Computed values

GeRuTa (space group P-6m2, #187)
functional: DFT-PBEsol
density of states within about 0.2 eV of the Fermi level: 0.492 states/eV per atom
mean Fermi velocity: 5.881 10⁵ m/s
shear modulus (Hill average): 94.51 GPa
Young's modulus (Hill average): 250.6 GPa
elastic constant C11: 421.5 GPa
elastic constant C12: 237.9 GPa

CoNiW2As4 (space group P-3m1), on the lattice of CoNiW2P4
functional: DFT-HSE06
density of states within about 0.2 eV of the Fermi level: 0.226 states/eV per atom

TaMo2N (space group C2/m)
functional: r²SCAN+rVV10
density of states within about 0.2 eV of the Fermi level: 0.493 states/eV per atom
mean Fermi velocity: 5.285 10⁵ m/s

Ta5NbC4 (space group P4/m), at 1.5 GPa
functional: DFT (LDA)
density of states within about 0.2 eV of the Fermi level: 0.423 states/eV per atom

Ca<sub>2</sub>Cu<sub>3</sub>Sn (space group R-3m, #166), on the lattice of Ca2Pt3Sn
functional: DFT-r2SCAN
density of states within about 0.2 eV of the Fermi level: 0.415 states/eV per atom
Drude plasma energy (mean over directions): 4.826 eV
Drude plasma energy (in the basal plane): 4.278 eV
Drude plasma energy (along c): 5.769 eV
resistivity times mean free path, ρλ (mean over directions): 15.93 10⁻¹⁶ Ω m²
resistivity times mean free path, ρλ (in the basal plane): 19.36 10⁻¹⁶ Ω m²

Ag3AsSe4 (space group P-43m)
functional: OFR2
remark: doubtful
density of states within about 0.2 eV of the Fermi level: 0.455 states/eV per atom

ordered Ti<sub>0.5</sub>Hf<sub>0.5</sub>Si (space group Pmc2<sub>1</sub>, #26)
functional: vdW-DF3-opt1
density of states within about 0.2 eV of the Fermi level: 0.282 states/eV per atom

FeAgNi (space group I4mm)
functional: MN15-L
density of states within about 0.2 eV of the Fermi level: 0.831 states/eV per atom
mean Fermi velocity: 3.550 10⁵ m/s
spin polarisation near the Fermi level: -67.61 %
largest spin moment on one atom: 3.214 μB